- wurtzite gallium mononitride (space group P6₃mc), native nitrogen interstitial adjacent to a manganese-for-gallium substitution, charge 0, spin 5/2, about C1 symmetry, nucleus: Mn with 5 N at 1.89 to 2.07 Å, part of the defect and with the most spin: PBEsol on HSE06 geometries (remark: transition-metal guests' couplings missed their lab check; a state with opposed spins is lower; not HSE06's ground state; the orbital term is left out, and may be large) isotropic ⁵⁵Mn HFC a_iso -72.7 MHz, dipolar part T of the ⁵⁵Mn hyperfine interaction (A∥ = a_iso + 2T) -18.6 MHz